Computed values

With DFT-HSE06, we obtain for t-ZrO2 (remark: doubtful: it includes the strain energy of another functional's geometry) a ΔE_f of -3.6 eV per atom. Measurements on ZrO2 (phase not stated) find a formation enthalpy of -3.78 eV/atom (298 K).
With DFT (LDA), we obtain for CoCu2 (space group C2/m) (remark: doubtful: it includes the strain energy of another functional's geometry) a ΔE_f of 0.2 eV per atom.